DFT results

[r2SCAN] PaN in Fm-3m, (111) surface: surface energy σ = 2.2 J/m^2
[r2SCAN] PbZrO4 in I41/a, (213) surface: surface energy σ = 1.1 J/m^2
[r2SCAN] (0001)-oriented Ti3AlC2 MAX phase surface: surface energy σ = 2.1 J/m^2
[r2SCAN] MgSb2 in I4122, (211) surface (remark: may be polar): surface energy σ = 0.5 J/m^2
[r2SCAN] (10-10)-oriented LaRh6Si4 surface in P-6m2: surface energy σ = 2.1 J/m^2
[r2SCAN+rVV10] (110)-oriented zircon-type HfSiO4 surface: surface energy σ = 1.7 J/m^2
[r2SCAN] Ga2TeS2 in I41md, (101) surface (remark: may be polar): surface energy σ = 0.5 J/m^2
[r2SCAN] (101)-oriented Sc5Ge4 surface in Pnma: surface energy σ = 1.3 J/m^2
[r2SCAN] (001)-oriented Li4Sr3Si2N6 surface in C2/m: surface energy σ = 1.1 J/m^2
[r2SCAN] (312)-oriented CaZn11 surface in I4_1/amd: surface energy σ = 1.1 J/m^2
[r2SCAN+rVV10] (001)-oriented Bi2NiMnO6 surface in P2_1/c (remark: may be polar): surface energy σ = 1.4 J/m^2
[r2SCAN+rVV10] (10-2)-oriented P surface in P-1: surface energy σ = 0.1 J/m^2
[r2SCAN+rVV10] (010)-oriented As16S17 surface in P2: surface energy σ = 0.2 J/m^2
[r2SCAN] (112)-oriented Fe3Co4Al surface in P4/mmm: surface energy σ = 2.7 J/m^2
[r2SCAN] (210)-oriented FeB-type ZrGe surface: surface energy σ = 1.2 J/m^2
[PBEsol] (001)-oriented Nb4Cr2Si5 surface in Ibam, spin-paired calculation: surface energy σ = 2.3 J/m^2
[r2SCAN] Mg2CdTeSe2 in Cmc21, (100) surface: surface energy σ = 0.3 J/m^2
[r2SCAN] (001)-oriented Ag4Zn3 surface in I4/mmm: surface energy σ = 1.0 J/m^2
[r2SCAN+rVV10] (013)-oriented ZrMnSi surface in Pnma: surface energy σ = 2.4 J/m^2
[r2SCAN] (001)-oriented LiNb2O5 surface in P1: surface energy σ = 1.0 J/m^2
[r2SCAN] (105)-oriented MnAlSi surface in I4mm, spin-paired calculation (remark: may be polar): surface energy σ = 2.4 J/m^2
[r2SCAN] (310)-oriented AgCdAlTe3 surface in C222_1: surface energy σ = 0.3 J/m^2
[r2SCAN] (201)-oriented Pd5InP surface in P4/mmm: surface energy σ = 1.5 J/m^2
[r2SCAN] (116)-oriented ScPt5Al2 surface in I4/mmm: surface energy σ = 1.8 J/m^2
[r2SCAN] (311)-oriented Ho2Al3Si2 surface in C2/m: surface energy σ = 1.2 J/m^2
[r2SCAN] (010)-oriented Cd2SnSiN4 surface in Pmn2_1: surface energy σ = 1.1 J/m^2
[r2SCAN+rVV10] (011)-oriented InNb3O9 surface in P2_1/c: surface energy σ = 1.1 J/m^2
[r2SCAN] (100)-oriented Th2Au3Al4Si2 surface in Cmmm: surface energy σ = 1.4 J/m^2
[r2SCAN+rVV10] (10-11)-oriented InGaSe3 surface in P6_1: surface energy σ = 0.5 J/m^2
[r2SCAN] (10-13)-oriented TiMoN2 surface in P6_3/mmc: surface energy σ = 1.1 J/m^2
[r2SCAN] Nb3In in Pm-3n, (321) surface: surface energy σ = 2.1 J/m^2
[r2SCAN+rVV10] (001)-oriented Ag2CdSnTe4 surface in I-42m (remark: may be polar): surface energy σ = 0.8 J/m^2